Calculated properties

| Formula | Case | Theory | Remark | Initial-state In 1s binding-energy shift (relative to its element's mean in the defect-free film) [eV] | Initial-state In 1s binding-energy shift (relative to the same atom without the defect) [eV] |
|---|---|---|---|---|---|
| amorphous InGaZnO4 (cooled at 270 K/ps) | In atom (neighbours O at 2.02, 2.03, 2.04 and 2.06 Å; nearest metal In at 3.14 Å; 2.27 Å from the defect) at an O vacancy (charge +2; the missing O was bonded to 2 In, 1 Ga and 1 Zn; nearest metals In at 2.3 Å, Zn at 2.5 Å, In at 3.0 Å, Ga at 3.3 Å and Ga at 3.4 Å) | r2SCAN | not checked against measurements; a learned potential made the glass; includes a lasting rearrangement of the glass; without the cell's charged background, about 0.2 eV higher per unit of positive charge; with the core hole its sign may differ | 0.61 | 0.57 |